Simulation summary

| Formula | Symmetry | Functional | Result |
|---|---|---|---|
| (HBr)2(Se2Br2) | P1 | r2SCAN+rVV10 | formation energy -0.2 eV per atom |
| Mn2InGaO6 | R3 | r2SCAN+U shifted to the HSE06 gap | refractive index at 589 nm (across c) 3.54; refractive index at 589 nm (along c) 3.94 |
| MgCuAu2 | P4/mmm | r2SCAN | unscreened plasma energy of free electrons 8.48 eV; least unscreened plasma energy over polarisations 7.78 eV; plasmonic quality −ε1/ε2 at 633 nm 1.5; sunlight absorbed by an opaque piece 20 %; daylight through a 10 nm film 35 %; width of hyperbolic range 0.00 eV |
| Mn2Ga3 | P4/m | r2SCAN | volume 14 Å³ per atom |
| Fe9Ge | C2/m | r2SCAN | plasma frequency 4.44 eV; rms Fermi velocity 4.61 ×10⁵ m/s; resistivity times mean free path 13.6 ×10⁻¹⁶ Ω m²; lowest plasma frequency 4.30 eV; highest plasma frequency 4.55 eV; resistivity times mean free path along best axis 13.0 ×10⁻¹⁶ Ω m² |
| KSr2AcSe4 | P2/m | r2SCAN+rVV10 | electron mass (along b) 0.33 m_e; electron mass (along [101]) 0.33 m_e; electron mass (along [10−1]) 3.0 m_e |
| Na4FeSbO6 | C2 | r2SCAN+U | electron density of states mass 4.6 m_e; effective density of conduction states at 300 K 2.5e+20 per cm³; distance to the next conduction band of its spin 0.12 eV; hole mass 14 m_e; hole density of states mass 13 m_e; effective density of valence states at 300 K 1.2e+21 per cm³ |
| hematite (Fe2O3) | - | r2SCAN+U | mean Bader charge (Fe) 1.91 e; mean Bader charge (O) -1.27 e |